First-principles data

Calculations on Al5WTi6 in Cmmm, No. 65 with r2SCAN yield a DOS at E_F with SOC of 0.86 per eV per atom and an E_coh with spin-orbit coupling of 4.80 eV per atom.

With r2SCAN, we obtain for Pt2NbGa in P63/mmc a DOS at E_F with SOC of 0.56 per eV per atom.

Calculations on Sn4SbTe7 in P-3m1, No. 164 with r2SCAN+rVV10 yield a DOS at E_F with SOC of 0.45 per eV per atom.

Calculations on Pa3LiRb4S8 in R-3m, No. 166 with r2SCAN+rVV10 yield a DOS at E_F with SOC of 0.69 per eV per atom.

With r2SCAN, we obtain for Cu2Pd6Sb in C2/m, No. 12 a DOS at E_F with SOC of 0.44 per eV per atom.

Calculations on RuW3Ta4 in Pmmm, No. 47 with r2SCAN yield a DOS at E_F with SOC of 0.43 per eV per atom and an E_coh with spin-orbit coupling of 7.60 eV per atom.

With r2SCAN+rVV10, we obtain for TiMn2Tl2Te6 in C2/m, No. 12 a DOS at E_F with SOC of 0.43 per eV per atom.

Calculations on SnAlZn2Rh4 in P4/mmm, No. 123 with r2SCAN yield a DOS at E_F with SOC of 0.16 per eV per atom.